ferrous sulfate (FeSO$_4$) in C2/c was studied in HSE06, where its computed band gap E$_g$ equals 4.10 eV.